Calculated properties

NiPtCuSn [Pmmm] / r²SCAN / ρλ along the worst axis: 15.8 ×10⁻¹⁶ Ω m²
BaCrS3 [Pnma] / r²SCAN / ρλ along the worst axis: 275 ×10⁻¹⁶ Ω m²
BaNi4Ga6 [P-6m2] / r²SCAN / ρλ along the worst axis: 28.6 ×10⁻¹⁶ Ω m²
BaSn3Ge [Cm] / r²SCAN / ρλ along the worst axis: 42.6 ×10⁻¹⁶ Ω m²